Simulation summary

Q: What does r²SCAN+rVV10 give for Sc4Cs5O8 [Cmmm]?
A: The elastic shear modulus is 9 GPa and the modulus of elasticity is 22 GPa.

Task: estimate the r²SCAN result for ThAgAuInAl [P4/nmm].
Answer: average volume per atom 22 A^3/atom

Q: What does GGA-PBEsol give for a (105) slab of Co2UB2 [I4/mmm] (treated as non-magnetic)?
A: The vacuum work function is 3.7 eV.

Q: What does r²SCAN give for NiCoMn2 [Fm-3m]?
A: The average volume per atom is 12 A^3/atom.

Q: What does r²SCAN give for WTl2O4 [Pnma]?
A: The crystal density is 7.65 g/cc and the cohesive energy (E_coh) is 5.11 eV per atom.
Experimentally, WTl2O4 (hexagonal) has a density of 7.854 g/cm³.

Q: What does r²SCAN give for WZn4N4Te [I-4]?
A: The formation energy is -0.3 eV per atom.

Q: What does r²SCAN+rVV10 give for AlBa2Se3 [C2/m]?
A: The crystal density is 4.37 g/cc, the energy relative to the most stable decomposition products is 112 meV atom⁻¹ and the cohesive energy (E_coh) is 4.53 eV per atom.

Task: estimate the r²SCAN+rVV10 result for TeSe3 [P3_121].
Answer: crystal density 5.32 g/cc, energy relative to the most stable decomposition products 3 meV atom⁻¹ and cohesive energy (E_coh) 2.66 eV per atom

Q: What does r²SCAN+rVV10 give for the (112) surface of Mo2Se3S4 [C2] (remark: may be polar)?
A: The surface formation energy is 0.7 J/m2.

Q: What does r²SCAN give for NbTi3C4 [Cmmm]?
A: The ΔE_H* (r2SCAN) is -0.41 eV.

Q: What does GGA-PBEsol give for Y16Zr21N40 [R-3m]?
A: The average volume per atom is 13 A^3/atom.

Task: estimate the r²SCAN result for a (102) slab of MoYN2 [Pnma].
Answer: surface formation energy 2.0 J/m2

Task: estimate the r²SCAN result for Ti3Si2N6 [R-3m].
Answer: K0 116 GPa

Q: What does r²SCAN give for a (01-12) slab of InScO3 [R3c]?
A: The surface formation energy is 1.3 J/m2.

Task: estimate the r²SCAN result for Zr15Ni16Sn16Sb [I-43m].
Answer: K0 130 GPa

Q: What does r²SCAN give for the (10-12) surface of Hf2TaW3 [P-3m1]?
A: The surface formation energy is 2.6 J/m2.